DFT results

When an ultrathin sheet of CoSb2Te4 (biaxial in-plane strain ε = +1.5%) is calculated with PBE, the electronic density of states near the Fermi level (within about 0.2 eV) is 0.502 states/eV per atom, the spin polarization around the Fermi energy is 66.67 %, the largest atomic spin magnetic moment is 0.948 μB, the strain energy is 3.384 meV/atom and the mean in-plane 2D stress (positive = tensile) is 1.613 N/m. When Ru3Pd2Ge2Si3 (Cmmm, orthorhombic) is calculated with AM05 (remark: doubtful), the electronic density of states near the Fermi level (within about 0.2 eV) is 0.312 states/eV per atom.